{"formula": "Na2CdUBr8", "sg": "P2/m", "xc": "r²SCAN+U", "magnitude of the spin contribution to the uranium magnetic moment in the presence of SOC [Bohr magnetons]": 1.84, "total spin moment (SOC included) [μB per formula unit]": 1.90}
{"formula": "Cs2PaMo3O12", "sg": "R-3m", "xc": "DFT-r2SCAN", "magnitude of the spin contribution to the molybdenum magnetic moment in the presence of SOC [Bohr magnetons]": 0.17, "total spin moment (SOC included) [μB per formula unit]": 0.94}
{"formula": "TlCdCoCl5", "sg": "C2/c", "xc": "r²SCAN+U+rVV10", "magnitude of the spin contribution to the cobalt magnetic moment in the presence of SOC [Bohr magnetons]": 2.59}
{"formula": "SrPuBr6", "sg": "R-3", "xc": "r²SCAN+U", "magnitude of the spin contribution to the plutonium magnetic moment in the presence of SOC [Bohr magnetons]": 3.84, "total spin moment (SOC included) [μB per formula unit]": 3.86}
{"formula": "V5W4Cr", "sg": "P4/mmm", "xc": "DFT-r2SCAN", "magnitude of the spin contribution to the chromium magnetic moment in the presence of SOC [Bohr magnetons]": 1.55, "total spin moment (SOC included) [μB per formula unit]": 0.37}
{"formula": "Ti4CoIr3", "sg": "I4/mmm", "xc": "DFT-r2SCAN", "magnitude of the spin contribution to the cobalt magnetic moment in the presence of SOC [Bohr magnetons]": 1.74}
{"formula": "NaCrW2O8", "sg": "P2/c", "xc": "r²SCAN+U", "magnitude of the spin contribution to the chromium magnetic moment in the presence of SOC [Bohr magnetons]": 2.41}
{"formula": "Co7Pt6", "sg": "R-3m", "xc": "DFT-r2SCAN", "magnitude of the spin contribution to the cobalt magnetic moment in the presence of SOC [Bohr magnetons]": 2.12, "total spin moment (SOC included) [μB per formula unit]": 15.99}
{"formula": "FePt2Zn", "sg": "I4/mmm", "xc": "DFT-r2SCAN", "magnitude of the spin contribution to the iron magnetic moment in the presence of SOC [Bohr magnetons]": 3.43, "magnitude of the spin contribution to the platinum magnetic moment in the presence of SOC [Bohr magnetons]": 0.30, "total spin moment (SOC included) [μB per formula unit]": 3.94}
{"formula": "NiIr2", "sg": "P-3m1", "xc": "DFT-r2SCAN", "magnitude of the spin contribution to the nickel magnetic moment in the presence of SOC [Bohr magnetons]": 0.65}
{"formula": "Hf2CrGe2", "sg": "P4/mbm", "xc": "DFT-r2SCAN", "magnitude of the spin contribution to the chromium magnetic moment in the presence of SOC [Bohr magnetons]": 2.78}
{"formula": "HgMnSe2", "sg": "P3m1", "xc": "r²SCAN+rVV10", "magnitude of the spin contribution to the manganese magnetic moment in the presence of SOC [Bohr magnetons]": 3.28}
{"formula": "Cs3NaNp2S6", "sg": "C2/m", "xc": "r²SCAN+rVV10", "magnitude of the spin contribution to the neptunium magnetic moment in the presence of SOC [Bohr magnetons]": 2.76}
{"formula": "AgNpTiS4", "sg": "Imma", "xc": "DFT-r2SCAN", "magnitude of the spin contribution to the neptunium magnetic moment in the presence of SOC [Bohr magnetons]": 3.11, "magnitude of the spin contribution to the titanium magnetic moment in the presence of SOC [Bohr magnetons]": 0.43, "total spin moment (SOC included) [μB per formula unit]": 3.87}
{"formula": "Ba3CuSb2O9", "sg": "Cc", "xc": "r²SCAN+U", "magnitude of the spin contribution to the copper magnetic moment in the presence of SOC [Bohr magnetons]": 0.69}
{"formula": "Co2Ni3Pt3", "sg": "Pmmm", "xc": "DFT-r2SCAN", "magnitude of the spin contribution to the cobalt magnetic moment in the presence of SOC [Bohr magnetons]": 2.22, "magnitude of the spin contribution to the nickel magnetic moment in the presence of SOC [Bohr magnetons]": 0.91, "magnitude of the spin contribution to the platinum magnetic moment in the presence of SOC [Bohr magnetons]": 0.43, "total spin moment (SOC included) [μB per formula unit]": 8.06}
{"formula": "HfMoCr", "sg": "Imma", "xc": "DFT-r2SCAN", "magnitude of the spin contribution to the chromium magnetic moment in the presence of SOC [Bohr magnetons]": 1.91}
{"formula": "AlCrUO6", "sg": "P-31c", "xc": "r²SCAN+U", "magnitude of the spin contribution to the chromium magnetic moment in the presence of SOC [Bohr magnetons]": 2.37, "magnitude of the spin contribution to the uranium magnetic moment in the presence of SOC [Bohr magnetons]": 0.14, "total spin moment (SOC included) [μB per formula unit]": 2.99}
{"formula": "Fr2NaGdCl6", "sg": "Fm-3m", "xc": "r²SCAN+rVV10", "magnitude of the spin contribution to the gadolinium magnetic moment in the presence of SOC [Bohr magnetons]": 6.91, "total spin moment (SOC included) [μB per formula unit]": 6.97}
{"formula": "Li2PuZr2S6", "sg": "C2/m", "xc": "DFT-r2SCAN", "magnitude of the spin contribution to the plutonium magnetic moment in the presence of SOC [Bohr magnetons]": 4.56, "magnitude of the spin contribution to the zirconium magnetic moment in the presence of SOC [Bohr magnetons]": 0.18}
{"formula": "Ba5PuS6", "sg": "C2/m", "xc": "r²SCAN+rVV10", "magnitude of the spin contribution to the plutonium magnetic moment in the presence of SOC [Bohr magnetons]": 4.88}
{"formula": "Tl3PuF7", "sg": "Cm", "xc": "DFT-r2SCAN", "magnitude of the spin contribution to the plutonium magnetic moment in the presence of SOC [Bohr magnetons]": 3.33, "total spin moment (SOC included) [μB per formula unit]": 3.84}
{"formula": "Hf3MnFe2", "sg": "P4/mmm", "xc": "DFT-r2SCAN", "magnitude of the spin contribution to the manganese magnetic moment in the presence of SOC [Bohr magnetons]": 2.90, "magnitude of the spin contribution to the iron magnetic moment in the presence of SOC [Bohr magnetons]": 1.19}
{"formula": "Na3Cr3USe8", "sg": "R-3m", "xc": "DFT-r2SCAN", "magnitude of the spin contribution to the chromium magnetic moment in the presence of SOC [Bohr magnetons]": 3.08, "magnitude of the spin contribution to the uranium magnetic moment in the presence of SOC [Bohr magnetons]": 1.67, "total spin moment (SOC included) [μB per formula unit]": 10.91}